DFT results

At the ωB97M-V//ωB97X-D3(BJ) level, dissociative electron ionisation of an isolated W(CO)(NO) molecule into W(NO)⁺, neutral CO and 2 outgoing electrons (remark: not checked against measurements; unsure, as CCSD(T) disagrees; a ground state's spin is unsure) shows a thermochemical threshold energy at 0 K of 9.32 eV.

At the r2SCAN ΔSCF on r2SCAN+rVV10 geometries level, an N atom (bonded to 2 C and Si, and to Si of the surface; one of 2 alike) of intact adsorbed SiH(NMe2)3 on uncovered (111) face of CoSi2 with a terminal silicon–cobalt–silicon trilayer (areal coverage of 0.91 per square nanometer) (remark: its lab check passed, but had no case like this; at best metastable, as a reacted form is lower; the hole is probably overscreened in this small cell) shows a core-level N 1s binding energy (from the Fermi level, calibrated to one measured line) of 400.16 eV.

At the DD-r2SCAN level, C on Si's site next to Zn on Si's site in diamond cubic Si (space group Fd-3m) (net spin 1 μB at charge -1 and 0 μB at charge -2) (remark: such values missed their lab check) shows an emission width at 0 K (electron capture at charge -1) of 0.15 eV.

At the LAK on r2SCAN geometries level, an H atom (neighbours Ga at 1.56 Å (which has 3 O), Zn at 2.06 Å (4 O); nearest O at 2.29 and 2.68 Å) at interstitial H (charge -1; as H on metal; nearest metals Ga at 1.6 Å, Zn at 2.1 Å, Ga at 2.6 Å, Zn at 2.7 Å and Ga at 3.1 Å) in amorphous In-Ga-Zn-O (In:Ga:Zn = 1:1:2) (remark: such values missed their lab check, which had only other elements; a learned potential made the glass; usually not the lowest form at this charge) shows a quadrupole coupling C_Q of ²H of 0.089 MHz and a field-gradient asymmetry η of 0.08.

According to rev-vdW-DF2, the reaction Ta(CH3)4Cl* + H* → Ta(CH3)3Cl* + CH4* on Al-terminated Al3Ta(110) (remark: this method puts whole depositions too far uphill) has a reaction energy (each species adsorbed separately) of -1.36 eV.

At the harmonic transition-state theory on r2SCAN+rVV10//rev-vdW-DF2 level, Al(CH3CH(CH2)CH3)3Cl* + Ir(CO)3* → Al(CH3CH(CH2)CH3)2Cl* + Ir(CH3CH(CH2)CH3)(CO)3* on the Al/Ir-terminated IrAl(110) surface (remark: the same calculation in rev-vdW-DF2 missed its lab check on barriers; an adsorbate has partly split; the barrier may be far too high, as the path may not begin at the reactant's lowest pose; the path may not begin at the reactant's pose) shows a log10 of the backward rate constant in s⁻¹ (300 °C, per site at unit coverages) of -14.9.

At the r2SCAN+rVV10 level, GaN, layered hexagonal, buckling suppressed by constraint, cation-site dopants Ca (16.7%) and Si (16.7%) (unstressed, disorder represented by a single Ga32Ca8Si8N48 quasirandom cell) (remark: not checked against measurements) shows an energy relative to the wurtzite phase of 415.6 meV per formula unit.

At the scalar-relativistic PBE0 level, a pair of neutral Ne and Te atoms in vacuum (ΔE = E_pair − ΣE_atom, lowest electronic state identified) (remark: not checked against measurements) shows an interaction energy (1.8 Å apart) of 3.542 eV, an interaction energy (2 Å apart) of 2.206 eV, an interaction energy (2.2 Å apart) of 1.226 eV, an interaction energy (2.4 Å apart) of 0.634 eV, an interaction energy (2.6 Å apart) of 0.320 eV and an interaction energy (2.8 Å apart) of 0.157 eV.